cobalt (Co) [P63/mmc], (0001) cleavage with Pd replacing Co atoms at the fracture plane, 4.78 Pd per nm² or 1 per 4 primitive cells of the plane, neutral cell, cut between atomic planes 1.98 Å apart
functional: DFT-PBEsol
unrelaxed E_sep (opening δ = 0.25 Å): 0.401 J/m^2
unrelaxed E_sep (opening δ = 0.45 Å): 1.028 J/m^2
unrelaxed E_sep (opening δ = 0.52 Å): 1.266 J/m^2
unrelaxed E_sep (opening δ = 0.65 Å): 1.704 J/m^2
unrelaxed E_sep (opening δ = 0.9 Å): 2.480 J/m^2
unrelaxed E_sep (opening δ = 1.4 Å): 3.600 J/m^2

non-crystalline In–Ga–Zn oxide with [In]:[Ga]:[Zn] = 3:1:1, O vacancy (charge +1; the missing O was bonded to 4 In; nearest metals In at 2.1 Å, In at 2.2 Å, In at 2.6 Å, In at 2.6 Å and In at 3.7 Å)
functional: DFT-r2SCAN
remark: not checked against measurements; a learned potential made the glass; it may ionize in a larger cell; this form is never the stable one in HSE06
In, Ga and H hyperfine-induced ESR width (SD of the full spectrum about its centre): 249.7 mT
standard deviation of the complete electron paramagnetic resonance line shape from hyperfine coupling to all indium, gallium and hydrogen nuclei but the single largest contributor: 93.3 mT
normalized participation ratio of the spin density (~170-atom cell): 0.086

CO2 adsorbate on Cu(111)
functional: r²SCAN+rVV10//rev-vdW-DF2
remark: the same calculation in rev-vdW-DF2 missed its lab check
chemisorption or physisorption energy (negative if bound): -0.21 eV
formation energy referenced to gas-phase H2O, CH4 and H2: 2.11 eV

amorphous HfO2 with 6.7×10¹⁴ OH/cm², reaction Hf(MeCp)2Me2 → Hf(MeCp)2Me* + Me* (Hf(MeCp)2Me2 = dimethylbis(methylcyclopentadienyl)hafnium), 1.19 nm² cell, gas at 10 Pa
functional: transition-state theory on r²SCAN+rVV10
remark: this method missed its lab check on sticking probabilities; a lower path may exist; crowded by its periodic images; one patch of a glass that a learned potential made; other bonds change too; the product can fall back, so it assumes a further step that takes 1 s; with estimated vibrations
log10 of the site-normalized net reaction rate in s⁻¹ at 150 °C, with competing channels neglected: -5.7
log10 of the site-normalized net reaction rate in s⁻¹ at 250 °C, with competing channels neglected: -5.3
log10 of the site-normalized net reaction rate in s⁻¹ at 350 °C, with competing channels neglected: -7.0
log10 of the site-normalized net reaction rate in s⁻¹ at 450 °C, with competing channels neglected: -8.2